Simulation summary

MACE-MPA-0 (machine-learned potential) predicts that hexagonal MoSi$_{2}$C$_{3}$ [P6$_{3}$mc] has a formation energy of 0.01 eV per atom.

r²SCAN50 predicts that orthorhombic CsRbNiO$_{2}$ [Cmcm] has a largest spin moment on one atom of 1.685 μB and an energy of mixing from Cs2NiO2 and Rb2NiO2 in the I4/mmm structure of 9.390 meV/atom.

DFT (PBEsol) predicts that In5N2PSb2 [Imm2] has a bulk modulus of 57 GPa.

PET-OMAD-S (machine-learned potential) gives hexagonal LaTaSi$_{3}$ [P6$_{3}$/mmc] a bulk modulus of 124 GPa.